{"compound": "Al5As3P2", "space_group": "R3m", "method": "DFT-r2SCAN", "ΔE_f [eV atom⁻¹]": -0.67}
{"compound": "yttrium vanadium silicide YVSi2", "space_group": "Pmc21", "method": "DFT (LDA)", "remark": "doubtful: it includes the strain energy of another functional's geometry", "ΔE_f [eV atom⁻¹]": -0.46}